First-principles data

r2SCAN+rVV10 gives the ligand transfer Cl* + HI → I* + HCl, which hands I to a top Hf atom (originally bonded to 4 O and 3 Cl) on m-HfO2(-111) chlorinated to 9.2 Cl per nm² (surface unit cell of 1.31 nm²) (remark: includes the strain of a crowded layer) a zero-point correction to the adsorption energy before reaction of 0.03 eV. B3LYP-D4/C-PCM with no outer waters predicts that aqueous [Y(SO4)(OH)(H2O)6] (dodecahedral, singlet, ligand bound by 1 sulfuryl O; ligand, in any protonation state: sulfate) has a bond length from Y to the ligand's sulfuryl O of 2.343 Å, a bond length from Y to hydroxide of 2.178 Å, a shortest bond length from Y to water of 2.425 Å and a longest bond length from Y to water of 2.522 Å. HSE06 ΔSCF on r2SCAN geometries predicts that the arsenic–gallium complex (As_Si–Ga_Si) in 4H-silicon carbide (4H polytype, charge 0, on the Si site with 4 C at 1.88 to 1.89 Å and the Si site with 4 C at 1.89 to 1.90 Å, atom: Ga with 4 C at 1.99 to 2.01 Å, part of the defect) (remark: such values missed their lab check, which had only other elements) has a core-level Ga 2p binding-energy shift (relative to Ga on Si's site at charge -1) of 0.44 eV. r²SCAN predicts that interstitial H (charge -1) in amorphous Ga-Zn oxide (Ga:Zn = 2:1) (remark: not checked against measurements; a learned potential made the glass; with the core hole its sign may differ; some sites include a lasting rearrangement of the glass; most sites probably have a lower form) has a scatter (1σ) of the initial-state O 1s binding-energy shift (among 32 sites, each averaged over the O within 4 Å of the defect, relative to the same atoms without it) of 0.11 eV. HSE06 on r2SCAN+rVV10 geometries predicts that polar orthorhombic (Pca21) Hf0.5Zr0.5O2 with Sc on 12.5% of the cation sites and compensating vacancies on 3.12% of the O sites ((001) film at -2% biaxial strain, one quasi-random Hf14Zr14Sc4O62 cell, lowest unconstrained path found for polarization reversal in 32 formula units) (remark: the polar phase is strongly distorted) has a calculated band gap (at the transition state) of 5.4 eV. rev-vdW-DF2 gives N adatom on the Ru(10-15) surface with an initial NH areal density of 8.9 nm⁻² (1.35 nm² surface supercell) (remark: this method missed its lab check on clean surfaces; the layer rearranges into a higher form than its reference, and a lower one may exist) a formation energy (against NH3(g) and H2(g)) of 0.69 eV and a change in adsorption energy from the clean surface (positive if weaker) of 0.99 eV. r2SCAN ΔSCF gives an In atom (with a share of the trapped electrons; neighbours O at 2.14, 2.23, 2.35 and 2.62 Å; nearest metal Zn at 2.90 Å; 4.02 Å from the defect) at interstitial H (charge -1; as a hydroxyl; nearest metals Zn at 2.4 Å, Ga at 2.5 Å, In at 2.6 Å, Zn at 2.7 Å and Zn at 2.7 Å) in amorphous multicomponent oxide with In, Ga and Zn cations in a mole ratio of 1:4:1 (remark: not checked against measurements; a learned potential made the glass; it may ionize in a larger cell; metals trap two of the electrons, and in HSE06 such forms are almost never as stable as charge +1; without the cell's charged background, about 0.2 eV higher per unit of positive charge) a core-level In 3d binding-energy shift (relative to its element's mean in the defect-free film) of -0.84 eV. ωB97M-V/C-PCM//B3LYP-D4 predicts that the aqueous cleavage of the Si-N bond of Si(NH2)(OH)2-NHSiH3 (a cluster model of silicon nitride) by HF with HCl (3 further explicit waters, etchant at 1 mol/L, its parts already together, associative path) (remark: this method missed its lab check; in ωB97M-V/SMD it lies below a neighboring minimum, so is no barrier from that side) has a Gibbs energy of the second transition state relative to the separated reactants (H transfer, 25 °C) of -55.1 kJ/mol. r2SCAN ΔSCF on r2SCAN+rVV10 geometries predicts that a surface O atom (bonded to H and 3 La; donating an H bond to Cl; 0.4 Å above the adsorbate-free surface's top heavy atom) beside reacted HCl (split into Cl (on La) and H (on O)) on bare hexagonal La2O3(0001) (coverage 0.83 per nm²) (remark: its lab check passed, but had no case like this; other products may be lower; a little less sure, as it converged slowly) has a core-level O 1s binding energy (from the vacuum level of the adsorbate-free surface, calibrated to one measured line) of 535.68 eV. HSE06 ΔSCF predicts that a Si atom (bonded to 3 O at 1.62 to 1.69 Å and 1 Si at 2.48 Å; 1.2 Å from the defect's centre; 3.7 Å into the amorphous SiO2 from the interface) at an O vacancy (charge 0; 2.6 Å into the amorphous SiO2 from the interface) in a stack of SiO2 on 4H-SiC(1-100) (remark: atoms' shifts narrowly missed their lab check; one small model of the interface; the frozen core made Si's shifts 12% too large in test molecules; includes this model's interface dipole) has a core-level Si 2p binding-energy shift (relative to the mean line inside the 4H-SiC without the defect) of 1.98 eV. rev-vdW-DF2 gives a single Pb adatom on monolayer 1T-PtS2 (remark: the same calculation in r2SCAN+rVV10 missed its lab check on barriers) a hopping diffusion barrier in the easiest direction of 0.067 eV. PBEsol on HSE06 geometries gives interstitial Cr in zinc-blende SiGe (F-43m) (an ordered alloy, charge +1, spin 5/2, about Td symmetry, nucleus: Ge with 4 Si at 2.40 to 2.46 Å and 1 Cr at 2.82 Å, 2.82 Å from the atom with the most spin, mean of 6 alike) (remark: the isotropic part lacks core polarization) an isotropic ⁷³Ge hyperfine coupling a of -0.16 MHz and an axial ⁷³Ge hyperfine coupling b (A∥ = a + 2b) of -0.72 MHz. one-shot HSE06 on r2SCAN+rVV10 orbitals and geometries gives an unsupported (100) nanosheet comprising 6 cationic layers of orthorhombic Pca21-HfO2 (c as the polar axis, adsorbate-free 1×2 supercell of area 51 Å² containing 2 Sc_Hf and 1 V_O, dopants in the first cation layer from the surface) (remark: not checked against measurements; the k-mesh can miss a band edge) an ionisation energy (face near the dopants) of 8.02 eV, an ionisation energy (far face) of 8.44 eV, an electron affinity (face near the dopants) of 2.60 eV, an electron affinity (far face) of 3.03 eV and a calculated band gap (counting any surface states) of 5.4 eV. HSE06 on r2SCAN+rVV10 geometries predicts that 2H-MoSe2 (P63/mmc) with P on 2.08% of the Se sites (6.7×10²⁰ cm⁻³) (bulk layered crystal, periodic array of neutral dopants, at the undoped r2SCAN+rVV10 lattice, no spin-orbit coupling) (remark: not checked against measurements) has a shift on doping of the lowest level into which the valence band edge splits of -0.502 eV, a spectral weight of the lowest level into which the valence band edge splits of 14 %, a shift on doping of the second-lowest level into which the valence band edge splits of 0.197 eV and a spectral weight of the second-lowest level into which the valence band edge splits of 85 %. HSE gives the aluminum–aluminum complex (Al_Zn–Al_Zn) in zinc blende ZnS (F-43m) (ground-state structure at each charge state q) (remark: the pair may not be bound; not checked against measurements) a change in formation energy at a hydrostatic volume change of -1.5% (charge +2, Fermi level at the valence band top) of 45 meV, a change in formation energy at a hydrostatic volume change of +1.5% (charge +2, Fermi level at the valence band top) of -43 meV, a change in formation energy at -2% biaxial strain in the (001) plane in the most favourable orientation (charge +2, Fermi level at the valence band top) of 155 meV, a change in formation energy at +2% biaxial strain in the (001) plane in the most favourable orientation (charge +2, Fermi level at the valence band top) of 136 meV, a change in formation energy at -1% strain under uniaxial stress along [110] in the most favourable orientation (charge +2, Fermi level at the valence band top) of 93 meV and a change in formation energy at +1% strain under uniaxial stress along [110] in the most favourable orientation (charge +2, Fermi level at the valence band top) of 37 meV. RPBE//r2SCAN+rVV10 gives the reaction C2H5* + H* → C2H6(g) (recombinative desorption) at two top atoms that face each other across a trough (Al-C2H5 and N-H) on otherwise adsorbate-free AlN(10-10) (1.23 nm² surface cell) (remark: not checked against measurements; the initial surface has a lower form) a reaction energy (to the separated products) of 0.49 eV.